First-principles data

1. L12 PtNi$_{3}$, Ca$_\text{Pt}$ defect, 1 of 8 replaced: MACE-MPA-0 (machine-learned potential) substitution energy 1.20 eV
2. Sr$_{2}$Ga$_{6}$Al$_{7}$Si [Immm], closely spaced impurity pair: HSE12s density of states within about 0.4 eV of the Fermi level 0.254 states/eV per atom
3. Fe6CoPd3Ni2 [P4mm], Li substituting for Pd (site 2 of 3), 16.7% Li: rev-vdW-DF2 density of states within about 0.4 eV of the Fermi level 0.943 states/eV per atom, spin polarisation near the Fermi level -47.01 %, net spin moment of the cell 39.23 μB, largest spin moment on one atom 2.752 μB
4. Ti$_{4}$WMn$_{5}$ [P4/mmm]: PBEsol density of states within about 0.2 eV of the Fermi level 0.893 states/eV per atom, spin polarisation near the Fermi level -24.73 %, shear modulus (Hill average) 85.51 GPa, Young's modulus (Hill average) 223.7 GPa, elastic constant C11 380.0 GPa, elastic constant C12 109.8 GPa
5. Nb3MoAl4 [I4mm]: SevenNet-l3i5 (machine-learned potential) volume 16.6 Å³ per atom
6. ordered In$_{0.875}$Ga$_{0.125}$As [P2], Ge$_\text{As}$ defect (site 4 of 4), 1 of 16 replaced: r2SCAN substitution energy 1.35 eV
7. Pd$_{2}$AgGa, film, in (110) orientation,, approximately 8 Å thick, with Cu on the outermost Ag sites: BEEF-vdW (remark: doubtful) density of states within about 0.2 eV of the Fermi level 0.329 states/eV per atom
8. Nb4Co3RuAl2 [C2]: PET-OMat-S (machine-learned potential) shear modulus (Hill average) 52.71 GPa, Young's modulus (Hill average) 144.4 GPa, highest zone-centre vibration of the computed cell 407.1 cm⁻¹, Poisson's ratio (Hill average) 0.370, longitudinal speed of sound in a polycrystal 5.732 km/s, transverse speed of sound in a polycrystal 2.607 km/s
9. vacancy-ordered double perovskite Cs$_{2}$TeCl$_{6}$, neutral V$_\text{Cl}$ defect, 36-atom host supercell: r2SCAN mean outward shift of the defect site's first shell of neighbours -0.239 Å, largest shift of a host atom 0.239 Å
10. Hg$_{2}$WO$_{4}$ [C2/c], neutral V$_\text{O}$ defect (3-fold site), 28-atom host supercell: PBEsol (remark: doubtful: the result may have an error that comes from the set-up or the analysis) mean outward shift of the defect site's first shell of neighbours 0.132 Å
11. BeCd3S2Te2 [R3m], neutral Be vacancy, 32-atom cell: HSE06 (remark: doubtful) net spin moment of the cell 2 μB
12. Bi4Sb2Se9 [C2/m]: r2SCAN+D3(BJ) energy of formation -0.38 eV per atom